Simulation summary

| crystal | symmetry | functional | calculated electronic band gap [eV] |
|---|---|---|---|
| Ge2SSe3 | Cm | QSGW | 3.14 |
| Li2InScSe3S | P1, no. 1 | HSE12s | 3.28 |
| Al4AsSb3 | Amm2 | DD-RSH-CAM | 1.03 |
| Ba4PBiO | I4mm | HSE | 1.11 |